Relaxed structures from a DFT study of an O vacancy near the interface of ZrO2/SiO2 on Si(001)

They can include metastable forms and reference structures, such as a clean host or a free molecule. Learned potentials proposed many of the starting structures, and made any amorphous part.

A periodic cell (H4O129Si122Zr33, charge +1, net moment 1 μB), relaxed in r2SCAN:
288
Lattice="10.8885 0 0 0 10.8885 0 1.0815 -0.3679 38.1182" pbc="T T T"
O 2.818 2.637 0.164
O 8.28 8.047 0.23
Si 3.986 3.771 0.325
Si 3.926 9.147 0.342
Si 1.559 1.628 0.424
Si 9.397 9.226 0.365
Si 7.175 6.889 0.538
Si 7.478 1.746 0.6
Si 1.83 6.879 0.555
Si 9.152 3.507 0.656
Si 2.769 10.792 1.581
Si 5.626 2.697 1.683
Si 0.147 8.087 1.665
Si 5.536 8.087 1.717
Si 2.99 5.344 1.813
Si 8.268 5.307 1.848
Si 8.403 10.85 1.78
Si 0.071 2.662 1.874
Si 4.216 1.257 2.966
Si 1.503 4.046 3.128
Si 9.71 6.707 3.084
Si 1.49 9.462 3.058
Si 6.934 9.481 3.054
Si 9.737 1.223 3.237
Si 6.877 4.021 3.197
Si 4.302 6.722 3.177
Si 2.885 2.624 4.399
Si 2.873 8.113 4.434
Si 8.318 8.095 4.407
Si 5.568 10.833 4.412
Si 8.307 2.636 4.482
Si 0.17 5.402 4.494
Si 0.208 10.768 4.541
Si 5.605 5.386 4.579
Si 1.562 1.295 5.838
Si 6.933 1.285 5.808
Si 4.203 3.99 5.825
Si 9.685 4.018 5.827
Si 1.525 6.768 5.823
Si 9.675 9.424 5.824
Si 4.238 9.471 5.811
Si 7.003 6.763 5.857
Si 8.318 -0.069 7.149
Si 2.909 -0.052 7.207
Si 5.597 2.658 7.17
Si 11.064 2.662 7.177
Si 2.873 5.394 7.167
Si 8.352 5.386 7.21
Si 5.617 8.125 7.186
Si 11.046 8.091 7.194
Si 9.675 1.296 8.514
Si 6.957 4.016 8.534
Si 1.524 4.053 8.535
Si 4.252 6.739 8.53
Si 1.524 9.461 8.536
Si 6.989 9.485 8.546
Si 4.277 1.316 8.564
Si 9.706 6.746 8.58
Si 11.021 -0.078 9.867
Si 5.662 -0.029 9.911
Si 2.924 2.728 9.878
Si 8.314 2.651 9.889
Si 5.616 5.387 9.899
Si 11.067 5.389 9.928
Si 2.913 8.12 9.891
Si 8.336 8.123 9.921
Si 1.53 1.324 11.11
Si 9.65 4.032 11.235
Si 4.319 9.481 11.233
Si 6.997 1.308 11.329
Si 4.288 4.052 11.314
Si 1.554 6.77 11.261
Si 6.956 6.762 11.261
Si 9.675 9.487 11.309
Si 2.94 0.038 12.441
Si 11.035 2.609 12.47
Si 8.313 5.417 12.617
Si 2.944 5.471 12.644
Si 11.087 8.135 12.62
Si 8.307 -0.08 12.739
Si 5.655 2.685 12.701
Si 5.653 8.137 12.668
Si 1.507 3.999 13.741
Si 1.643 9.57 13.795
Si 4.256 1.268 13.968
Si 9.763 1.287 13.972
Si 9.71 6.778 13.967
Si 6.988 4.082 14.076
Si 4.231 6.879 14.089
Si 6.978 9.441 14.192
Si 2.611 2.489 15.102
Si 10.926 5.154 15.102
Si 0.544 0.162 15.212
Si 8.717 2.943 15.227
Si 3.26 8.736 15.262
Si 5.074 10.361 15.28
Si 5.834 5.74 15.355
Si 8.227 7.818 15.498
O 1.553 1.37 15.659
O 9.834 4.059 15.716
O 7.053 6.73 15.809
H 0.837 5.786 16.176
O 3.063 3.326 16.424
O 8.18 2.182 16.569
O 11.191 10.23 16.616
H 5.349 -0.094 16.681
O 2.482 8.626 16.735
O 5.09 5.414 16.769
O 8.902 8.093 16.981
Si 1.282 9.347 17.581
O 6.515 3.607 17.938
Si 2.606 3.38 17.975
O 10.027 5.919 18.013
Si 7.882 2.749 18.053
O 1.087 3.987 18.103
Si 5.318 4.667 18.173
Si 9.781 7.508 18.224
O 11.222 8.238 18.275
O 2.684 1.887 18.568
O 9.256 3.48 18.552
O 3.841 4.19 18.678
Si 10.525 4.512 18.667
O 1.969 10.249 18.737
O 7.461 1.549 19.022
O 5.924 5.61 19.348
Si 2.079 0.763 19.538
O 9.006 7.761 19.66
O 0.589 1.296 19.927
O 6.678 10.136 20.026
O 10.766 4.79 20.238
Si 7.562 0.597 20.3
O 9.151 0.292 20.497
O 2.962 0.603 20.884
Si 6.398 5.241 20.852
Si 10.421 1.068 21.101
O 7.857 4.612 21.118
Si 9.226 8.048 21.246
Zr 5.997 8.857 21.348
O 5.334 4.185 21.511
O 6.376 6.706 21.569
O 10.413 9.008 21.585
O 7.109 1.276 21.688
O 3.307 5.794 21.766
O 10.061 2.457 21.927
Zr 9.759 4.52 21.85
O 4.151 8.282 21.992
O 9.368 6.655 22.123
O 7.883 8.637 22.067
O 2.886 3.19 22.21
Si 3.944 4.394 22.272
O 1.56 7.692 22.255
O 11.091 0.334 22.391
Si 3.038 7.211 22.476
O 5.368 10.366 22.621
Zr 3.187 1.068 22.796
O 11.335 4.866 23.204
Zr 0.702 9.268 23.177
Zr 7.614 6.686 23.382
O 2.593 10.001 23.363
Zr 6.618 0.925 23.578
O 4.925 2.022 23.643
O 1.656 1.859 23.834
O 3.908 4.607 23.937
O 6.498 5.065 23.937
Zr 10.472 1.601 24.023
O 8.895 4.933 24.006
O 8.454 2.065 24.076
O 3.367 7.231 24.146
O 5.915 7.673 24.126
Zr 1.885 3.883 24.227
Zr 4.465 9.253 24.201
O 10.667 -0.217 24.823
Zr 10.467 6.08 24.812
O 8.764 7.522 24.846
O 11.492 7.896 24.775
O 6.288 10.213 24.935
O 3.762 0.376 25.149
Zr 7.57 3.686 25.137
Zr 5.062 5.993 25.097
O 11.023 3.158 25.338
O 6.623 1.749 25.616
O 1.42 5.533 25.563
Zr 4.567 2.291 25.777
O 2.744 3.103 26.017
O 5.635 4.079 26.083
Zr 2.167 7.381 26.13
O 3.756 8.818 26.127
O 6.741 6.35 26.441
O 8.649 9.846 26.609
O 3.799 6.087 26.665
O 9.822 6.08 26.706
Zr 6.861 -0.124 26.808
Zr 8.352 7.66 26.849
Zr 10.567 10.503 26.893
O 1.509 0.874 26.983
O 1.321 9.206 26.99
Zr 3.074 10.548 26.989
O 9.968 1.552 27.142
O 8.044 3.827 27.05
Zr 0.982 2.83 27.248
O 4.746 0.993 27.442
O 6.524 8.917 27.623
Zr 6.542 4.993 28.023
O 10.018 8.027 28.149
O 1.913 6.948 28.198
O 7.316 1.22 28.291
O 10.431 4.021 28.346
Zr 8.944 2.566 28.543
O 2.272 3.893 28.493
O 4.927 3.802 28.65
Zr 3.414 5.585 28.662
O 8.063 6.269 28.687
Zr 10.002 5.966 28.903
O 5.271 6.507 28.999
O 2.825 9.769 28.982
O 10.657 10.425 29.018
Zr 0.873 8.602 29.132
Zr 5.65 1.962 29.333
O 0.909 1.973 29.514
Zr 5.905 8.437 29.466
O 7.333 3.521 29.57
O 5.474 -0.275 29.786
O 3.742 1.613 30.003
O 11.101 7.046 30.311
Zr 2.352 3.056 30.368
O 9.276 1.92 30.462
O 7.515 8.334 30.503
O 2.866 5.309 30.599
Zr 3.634 10.492 30.612
Zr 10.91 0.558 30.753
O 4.492 8.572 30.946
O 9.566 4.724 30.97
O 0.985 9.448 31.057
O 5.881 2.504 31.425
Zr 7.95 3.267 31.583
O 1.954 0.997 31.762
O 1.099 3.778 31.882
Si 7.786 8.431 32.091
O 3.596 3.523 32.215
Si 10.612 4.581 32.181
O 6.993 4.906 32.287
O 9.888 0.069 32.447
O 9.231 7.88 32.427
Zr 11.232 7.993 32.369
O 7.464 9.946 32.549
Zr 2.579 5.317 32.64
Si 4.862 2.658 32.691
O 3.209 9.905 32.719
O 7.852 1.723 32.828
O 11.273 5.904 32.834
O 2.431 7.34 32.79
O 6.571 7.537 32.82
Zr 4.304 8.043 32.876
Si 8.428 0.251 33.117
Si 2.757 0.515 33.118
O 4.245 1.199 33.062
O 9.808 3.646 33.291
Si 6.407 5.938 33.342
O 4.754 6.031 33.43
O 5.441 3.328 34.068
O 11.172 8.804 34.218
O 1.928 0.736 34.46
O 8.318 0.094 34.744
O 2.324 5.072 34.727
O 7.29 5.828 34.697
Si 10.007 3.43 34.935
O 11.518 2.841 35.296
O 3.476 2.489 35.529
O 8.77 2.56 35.464
O 9.765 4.934 35.519
O 9.242 7.479 35.489
Si 1.96 1.87 35.625
Si 5.103 2.767 35.576
Si 10.678 8.233 35.616
O 6.21 1.56 35.716
Si 8.542 6.034 35.705
Si 7.825 1.254 35.755
Si 1.852 5.839 35.977
O 11.767 7.045 36.017
O 5.38 3.765 36.843
O 10.764 9.24 36.894
O 1.852 1.164 37.077
O 8.172 0.766 37.243
O 7.895 5.899 37.18
H 5.617 9.314 37.213
H 10.703 3.555 37.434
O 2.431 5.5 37.399
O 3.915 7.612 37.969

A periodic cell (H4O129Si122Zr33, charge +2), relaxed in r2SCAN:
288
Lattice="10.8885 0 0 0 10.8885 0 1.0815 -0.3679 38.1182" pbc="T T T"
O 2.829 2.656 0.147
O 8.28 8.058 0.192
Si 3.994 3.79 0.342
Si 3.917 9.151 0.342
Si 1.569 1.655 0.441
Si 9.397 9.236 0.351
Si 7.171 6.909 0.534
Si 7.475 1.756 0.603
Si 1.833 6.886 0.575
Si 9.151 3.52 0.651
Si 2.77 10.805 1.58
Si 5.63 2.71 1.691
Si 0.144 8.1 1.663
Si 5.536 8.103 1.717
Si 8.266 5.323 1.839
Si 2.998 5.358 1.831
Si 8.407 10.86 1.772
Si 0.073 2.685 1.879
Si 4.217 1.269 2.969
Si 1.503 4.063 3.139
Si 9.707 6.72 3.081
Si 1.49 9.474 3.057
Si 6.936 9.497 3.053
Si 9.74 1.235 3.233
Si 6.882 4.037 3.197
Si 4.309 6.74 3.185
Si 5.571 -0.042 4.413
Si 2.886 2.635 4.403
Si 2.874 8.128 4.435
Si 8.317 8.108 4.407
Si 8.31 2.649 4.48
Si 0.168 5.42 4.497
Si 0.209 10.782 4.54
Si 5.611 5.399 4.582
Si 1.563 1.306 5.839
Si 6.936 1.3 5.807
Si 4.205 4.003 5.825
Si 9.687 4.03 5.828
Si 1.526 6.783 5.824
Si 9.676 9.437 5.822
Si 4.24 9.485 5.812
Si 7.007 6.776 5.86
Si 8.319 -0.056 7.147
Si 2.912 -0.04 7.208
Si 5.599 2.67 7.17
Si 11.066 2.674 7.177
Si 2.874 5.406 7.165
Si 8.355 5.397 7.211
Si 5.618 8.137 7.186
Si 11.047 8.105 7.194
Si 9.677 1.308 8.513
Si 6.959 4.028 8.534
Si 1.526 4.064 8.534
Si 4.253 6.75 8.529
Si 1.525 9.473 8.536
Si 6.991 9.497 8.544
Si 4.28 1.328 8.564
Si 9.709 6.758 8.58
Si 11.022 -0.067 9.866
Si 5.664 -0.019 9.91
Si 2.927 2.739 9.876
Si 8.315 2.662 9.888
Si 5.617 5.399 9.898
Si 11.07 5.401 9.926
Si 2.914 8.13 9.891
Si 8.338 8.136 9.918
Si 1.532 1.335 11.108
Si 9.653 4.042 11.232
Si 4.321 9.49 11.231
Si 7 1.318 11.327
Si 4.29 4.062 11.312
Si 1.556 6.78 11.261
Si 6.959 6.774 11.258
Si 9.677 9.498 11.309
Si 2.942 0.047 12.438
Si 11.038 2.619 12.467
Si 8.317 5.429 12.611
Si 2.946 5.479 12.643
Si 11.088 8.145 12.619
Si 8.309 -0.07 12.739
Si 5.657 2.694 12.697
Si 5.656 8.146 12.667
Si 1.509 4.006 13.741
Si 1.646 9.578 13.793
Si 4.259 1.275 13.964
Si 9.768 1.296 13.97
Si 9.712 6.788 13.966
Si 6.993 4.092 14.067
Si 4.234 6.885 14.086
Si 6.979 9.451 14.191
Si 2.614 2.493 15.096
Si 10.928 5.162 15.1
Si 0.548 0.17 15.21
Si 8.722 2.957 15.218
Si 5.841 5.745 15.348
Si 3.264 8.741 15.257
Si 5.074 10.368 15.279
Si 8.226 7.826 15.494
O 1.557 1.377 15.665
O 9.837 4.069 15.724
O 7.053 6.738 15.814
H 0.838 5.794 16.175
O 3.071 3.328 16.421
O 8.174 2.197 16.561
O 11.193 10.236 16.616
H 5.347 -0.086 16.681
O 2.482 8.623 16.732
O 5.104 5.402 16.765
O 8.899 8.097 16.985
Si 1.283 9.344 17.57
Si 7.885 2.745 18.047
Si 2.61 3.382 17.966
O 6.509 3.591 17.978
O 10.027 5.919 18.017
O 1.088 3.982 18.1
Si 5.316 4.663 18.169
Si 9.782 7.511 18.218
O 11.221 8.243 18.28
O 2.69 1.891 18.57
O 9.255 3.478 18.56
O 3.838 4.195 18.681
Si 10.527 4.509 18.652
O 1.972 10.243 18.735
O 7.491 1.528 19.01
O 5.917 5.611 19.351
Si 2.08 0.76 19.521
O 9.011 7.751 19.666
O 0.591 1.291 19.922
O 6.688 10.125 20.024
O 10.77 4.781 20.232
Si 7.572 0.587 20.29
O 9.155 0.271 20.52
Si 6.389 5.226 20.846
O 2.959 0.599 20.878
Si 10.43 1.055 21.097
O 7.852 4.61 21.134
Si 9.225 8.032 21.248
Zr 5.999 8.836 21.321
O 5.332 4.165 21.512
O 6.36 6.685 21.58
O 10.4 9 21.611
O 7.104 1.27 21.677
Zr 9.762 4.507 21.828
O 3.305 5.779 21.771
O 10.064 2.44 21.934
O 4.158 8.269 22.022
O 9.376 6.641 22.135
O 7.872 8.609 22.065
O 2.877 3.179 22.213
Si 3.943 4.377 22.268
O 1.563 7.683 22.257
O 11.117 0.327 22.387
Si 3.037 7.195 22.48
O 5.382 10.341 22.611
Zr 3.176 1.056 22.777
O 11.331 4.849 23.207
Zr 0.707 9.258 23.175
Zr 7.607 6.656 23.368
O 2.602 9.993 23.37
Zr 6.616 0.911 23.557
O 4.922 2.002 23.643
O 1.657 1.85 23.845
O 3.91 4.584 23.939
O 6.494 5.038 23.949
Zr 10.473 1.59 24.006
O 8.891 4.914 24.014
O 8.452 2.047 24.08
O 5.915 7.642 24.145
Zr 1.885 3.87 24.222
O 3.361 7.206 24.153
Zr 4.475 9.227 24.186
O 10.667 -0.224 24.831
Zr 10.464 6.068 24.796
O 8.756 7.502 24.843
O 11.489 7.885 24.778
O 6.285 10.196 24.931
Zr 7.577 3.669 25.136
Zr 5.058 5.972 25.099
O 3.763 0.369 25.163
O 11.017 3.138 25.343
O 6.622 1.73 25.621
O 1.411 5.518 25.564
Zr 4.566 2.277 25.77
O 2.743 3.089 26.025
O 5.636 4.061 26.103
Zr 2.162 7.368 26.118
O 3.752 8.801 26.122
O 6.734 6.336 26.457
O 8.646 9.83 26.611
O 3.79 6.068 26.671
O 9.816 6.062 26.701
Zr 6.867 -0.121 26.787
Zr 8.352 7.639 26.834
Zr 10.565 10.482 26.888
O 1.503 0.86 27.008
O 1.321 9.193 26.993
Zr 3.079 10.538 26.97
O 8.039 3.804 27.06
O 9.964 1.526 27.162
Zr 0.973 2.815 27.229
O 4.75 0.976 27.46
O 6.508 8.916 27.62
Zr 6.539 4.973 28.021
O 10.022 8.018 28.137
O 1.896 6.925 28.201
O 7.297 1.184 28.329
O 10.431 3.992 28.353
Zr 8.933 2.546 28.545
O 2.26 3.88 28.5
O 4.919 3.772 28.672
Zr 3.399 5.573 28.653
O 8.065 6.247 28.689
Zr 10.001 5.949 28.882
O 5.254 6.49 28.997
O 2.835 9.737 28.969
Zr 0.877 8.586 29.123
O 10.658 10.402 29.05
Zr 5.64 1.953 29.339
Zr 5.865 8.426 29.423
O 0.933 1.944 29.57
O 7.329 3.507 29.575
O 5.411 10.527 29.863
O 3.733 1.572 30.017
O 11.077 7.051 30.312
Zr 2.371 3.051 30.365
O 9.287 1.915 30.471
O 7.449 8.319 30.5
O 2.878 5.29 30.613
Zr 3.556 10.473 30.614
Zr 10.908 0.545 30.766
O 4.373 8.435 30.934
O 9.579 4.717 30.963
O 1.075 9.426 31.07
O 5.876 2.521 31.435
Zr 7.953 3.28 31.578
O 2.019 0.904 31.808
O 1.104 3.749 31.894
Si 7.754 8.462 32.074
O 3.584 3.496 32.236
Si 10.616 4.564 32.178
O 7.005 4.954 32.254
Zr 11.198 7.975 32.337
O 9.203 7.91 32.4
O 9.88 0.042 32.455
O 7.435 9.977 32.522
Zr 2.564 5.268 32.648
Si 4.881 2.676 32.717
O 2.484 7.318 32.671
O 7.86 1.737 32.818
O 11.293 5.892 32.819
O 6.532 7.596 32.845
Zr 4.273 8.079 32.807
O 3.35 9.892 32.913
Si 8.416 0.261 33.117
O 4.293 1.216 33.127
Si 2.816 0.529 33.191
O 9.804 3.649 33.288
Si 6.398 5.961 33.316
O 4.734 6.066 33.335
O 5.447 3.387 34.077
O 11.222 8.724 34.205
O 1.941 0.761 34.495
O 8.279 0.093 34.737
O 2.36 5.144 34.733
O 7.243 5.864 34.688
Si 9.996 3.443 34.94
O 11.529 2.89 35.286
O 9.22 7.492 35.447
O 3.474 2.545 35.522
O 8.776 2.547 35.451
O 9.719 4.947 35.498
Si 1.963 1.915 35.65
Si 5.106 2.811 35.591
Si 10.671 8.21 35.615
O 6.199 1.588 35.699
Si 8.508 6.055 35.699
Si 7.811 1.261 35.76
Si 1.832 5.819 36.019
O 11.718 6.999 36.054
O 5.392 3.798 36.853
O 10.766 9.241 36.866
O 1.852 1.204 37.089
O 8.152 0.774 37.243
O 7.867 5.929 37.169
H 5.6 9.309 37.2
H 10.695 3.568 37.424
O 2.436 5.479 37.423
O 3.906 7.613 37.952

A periodic cell (H4O129Si122Zr33, charge +1, net moment 1 μB), relaxed in r2SCAN:
288
Lattice="10.8885 0 0 0 10.8885 0 1.0815 -0.3679 38.1182" pbc="T T T"
O 2.858 2.747 0.184
O 8.327 8.136 0.248
Si 4.039 3.872 0.285
Si 2.022 7.067 0.323
Si 9.476 9.286 0.274
Si 1.596 1.748 0.433
Si 4.126 9.419 0.437
Si 7.214 6.986 0.515
Si 7.522 1.812 0.574
Si 9.196 3.595 0.612
Si 0.267 8.157 1.55
Si 2.839 0.072 1.642
Si 8.494 0.038 1.739
Si 5.684 2.798 1.671
Si 3.028 5.489 1.718
Si 8.326 5.396 1.82
Si 5.644 8.212 1.768
Si 0.106 2.781 1.879
Si 4.283 1.399 2.993
Si 9.803 6.812 3.005
Si 1.538 9.543 3.011
Si 1.573 4.179 3.075
Si 4.342 6.818 3.135
Si 7.046 9.589 3.064
Si 9.79 1.312 3.217
Si 6.936 4.119 3.175
Si 5.639 0.044 4.41
Si 2.937 2.758 4.4
Si 2.919 8.205 4.411
Si 8.417 8.179 4.392
Si 0.265 -0.04 4.516
Si 8.355 2.723 4.471
Si 0.223 5.504 4.463
Si 5.647 5.481 4.552
Si 1.612 1.387 5.807
Si 6.988 1.376 5.808
Si 4.259 4.097 5.825
Si 9.742 4.107 5.797
Si 7.063 6.849 5.82
Si 1.576 6.858 5.804
Si 9.744 9.511 5.818
Si 4.293 9.558 5.783
Si 8.368 0.007 7.147
Si 2.956 0.031 7.189
Si 0.22 2.74 7.163
Si 5.641 2.743 7.172
Si 2.916 5.484 7.168
Si 8.396 5.463 7.192
Si 0.211 8.171 7.195
Si 5.668 8.203 7.166
Si 9.721 1.373 8.506
Si 1.566 4.126 8.521
Si 7.004 4.095 8.528
Si 4.301 6.821 8.521
Si 1.576 9.541 8.527
Si 7.032 9.556 8.533
Si 4.317 1.391 8.553
Si 9.747 6.819 8.565
Si 5.696 0.034 9.906
Si 11.059 -0.011 9.868
Si 8.35 2.717 9.892
Si 2.957 2.793 9.876
Si 5.652 5.456 9.902
Si 11.1 5.452 9.921
Si 2.954 8.19 9.894
Si 8.37 8.185 9.917
Si 1.565 1.388 11.111
Si 9.687 4.094 11.233
Si 4.358 9.542 11.233
Si 7.028 1.367 11.325
Si 4.32 4.112 11.311
Si 1.587 6.829 11.252
Si 6.993 6.824 11.263
Si 9.707 9.546 11.304
Si 2.969 0.093 12.448
Si 11.062 2.663 12.482
Si 2.964 5.521 12.648
Si 8.34 5.466 12.628
Si 11.109 8.178 12.622
Si 8.328 -0.033 12.741
Si 5.678 2.736 12.706
Si 5.682 8.189 12.678
Si 1.529 4.05 13.756
Si 1.67 9.61 13.783
Si 4.28 1.317 13.978
Si 9.784 1.329 13.97
Si 9.734 6.822 13.98
Si 7.013 4.124 14.079
Si 4.252 6.924 14.087
Si 7 9.489 14.202
Si 2.621 2.524 15.12
Si 10.941 5.19 15.129
Si 0.556 0.184 15.211
Si 8.728 2.968 15.25
Si 3.274 8.775 15.269
Si 5.093 10.407 15.294
Si 5.843 5.769 15.369
Si 8.241 7.852 15.515
O 1.564 1.392 15.647
O 9.847 4.087 15.718
O 7.057 6.77 15.802
H 0.846 5.819 16.207
O 3.049 3.337 16.454
O 8.18 2.189 16.573
O 11.194 10.237 16.598
H 5.372 -0.048 16.693
O 2.476 8.636 16.721
O 5.097 5.424 16.771
O 8.906 8.109 16.995
Si 1.276 9.353 17.58
O 6.477 3.575 17.916
Si 2.58 3.388 18.007
O 10.019 5.922 18.019
Si 7.855 2.734 18.069
O 1.059 3.993 18.111
Si 5.305 4.659 18.177
Si 9.774 7.51 18.246
O 11.216 8.245 18.27
O 9.223 3.487 18.547
O 2.652 1.901 18.607
O 3.821 4.208 18.683
Si 10.497 4.512 18.692
O 1.971 10.26 18.718
O 7.436 1.535 19.037
O 5.929 5.585 19.346
Si 2.059 0.754 19.565
O 8.987 7.748 19.666
O 11.446 1.248 19.947
O 6.63 10.108 20.03
Si 7.52 0.564 20.316
O 10.732 4.772 20.258
O 9.112 0.253 20.49
O 2.943 0.565 20.898
Si 6.373 5.205 20.863
Si 10.378 1.018 21.117
O 7.825 4.557 21.115
Si 9.188 8.01 21.265
Zr 5.957 8.826 21.368
O 5.293 4.152 21.496
O 6.353 6.67 21.573
O 10.384 8.958 21.594
O 7.069 1.222 21.712
O 3.258 5.745 21.745
O 10.019 2.41 21.933
Zr 9.719 4.468 21.876
O 4.112 8.228 21.968
O 9.319 6.609 22.125
O 7.849 8.608 22.078
O 2.863 3.13 22.209
Si 3.902 4.352 22.263
O 1.523 7.645 22.252
O 11.027 0.273 22.407
Si 3 7.161 22.468
O 5.316 10.321 22.644
Zr 3.167 1.013 22.823
O 11.3 4.808 23.21
Zr 0.667 9.209 23.196
Zr 7.576 6.641 23.402
O 2.556 9.947 23.368
Zr 6.579 0.859 23.617
O 4.891 1.964 23.69
O 1.611 1.793 23.819
O 3.86 4.574 23.92
O 6.465 5.013 23.929
Zr 10.426 1.525 24.047
O 8.857 4.869 24.002
O 8.409 1.997 24.088
O 3.329 7.182 24.136
O 5.874 7.622 24.128
Zr 1.854 3.814 24.23
Zr 4.417 9.195 24.227
Zr 10.423 6.012 24.828
O 11.455 7.823 24.782
O 10.632 10.595 24.845
O 8.722 7.455 24.869
O 6.242 10.139 24.959
Zr 7.521 3.62 25.144
Zr 5.021 5.93 25.093
O 3.721 0.299 25.183
O 10.981 3.079 25.338
O 1.376 5.454 25.569
O 6.589 1.668 25.652
Zr 4.536 2.202 25.843
O 2.706 3.013 25.994
O 5.591 4.008 26.056
Zr 2.131 7.293 26.14
O 3.718 8.736 26.144
O 6.695 6.264 26.446
O 3.753 6.004 26.647
O 8.59 9.758 26.627
O 9.768 5.983 26.709
Zr 6.797 -0.231 26.854
Zr 8.291 7.582 26.883
Zr 10.511 10.399 26.919
O 1.47 0.775 27.009
O 1.287 9.114 27.015
Zr 3.033 10.449 27.032
O 7.994 3.736 27.056
O 9.92 1.451 27.155
Zr 0.927 2.726 27.242
O 4.718 0.864 27.479
O 6.467 8.823 27.691
Zr 6.491 4.898 28.026
O 9.976 7.949 28.13
O 1.86 6.834 28.199
O 7.269 1.105 28.336
O 10.392 3.914 28.341
O 2.244 3.735 28.457
Zr 8.893 2.469 28.564
O 4.896 3.637 28.589
Zr 3.346 5.448 28.654
O 8.016 6.179 28.688
Zr 9.954 5.865 28.889
O 5.197 6.379 29.007
O 2.819 9.635 29.018
O 10.61 10.326 29.042
Zr 0.839 8.507 29.137
Zr 5.596 1.848 29.364
O 0.858 1.862 29.546
Zr 5.767 8.325 29.532
O 7.285 3.442 29.572
O 5.388 10.474 29.858
O 3.696 1.478 30.041
O 11.031 6.961 30.286
Zr 2.321 2.947 30.372
O 9.223 1.841 30.477
O 2.857 5.083 30.544
O 7.379 8.219 30.548
Zr 3.562 10.344 30.701
Zr 10.873 0.471 30.78
O 9.525 4.636 30.925
O 4.413 8.448 31.108
O 0.98 9.361 31.06
O 5.826 2.471 31.43
Zr 7.898 3.229 31.589
O 1.951 0.842 31.817
O 1.019 3.655 31.872
Si 7.691 8.413 32.12
Si 10.549 4.495 32.154
O 3.496 3.356 32.259
O 7.045 4.932 32.275
Zr 11.146 7.891 32.337
O 9.152 7.861 32.401
O 9.856 0.05 32.485
O 2.406 7.183 32.468
O 7.423 9.953 32.515
Si 4.819 2.57 32.707
Zr 2.473 5.128 32.695
O 11.197 5.819 32.802
O 7.798 1.699 32.851
O 6.504 7.581 32.944
O 3.184 9.803 32.962
Si 8.385 0.23 33.13
O 4.253 1.091 33.1
Zr 4.069 7.918 33.098
Si 2.739 0.454 33.208
O 9.741 3.602 33.285
O 4.742 5.947 33.264
Si 6.395 5.94 33.319
O 5.435 3.291 34.038
O 11.188 8.744 34.133
O 1.917 0.773 34.528
O 2.4 5.198 34.626
O 7.225 5.84 34.716
O 8.248 0.053 34.757
Si 9.978 3.438 34.933
O 11.498 2.874 35.281
O 3.483 2.534 35.543
O 8.785 2.507 35.472
O 9.653 4.905 35.517
Si 2.544 6.588 35.536
O 9.283 7.47 35.464
Si 1.949 1.956 35.642
Si 5.108 2.788 35.565
Si 10.783 8.143 35.569
O 6.193 1.564 35.738
Si 8.516 6.063 35.684
Si 7.806 1.239 35.758
O 11.866 7.014 35.941
O 5.442 3.804 36.807
O 10.807 9.245 36.807
O 2.917 5.927 37.043
O 1.861 1.273 37.117
O 7.876 6.006 37.183
O 8.154 0.778 37.265
H 10.786 3.662 37.416
H 5.863 9.632 37.353
O 4.124 7.924 38.075
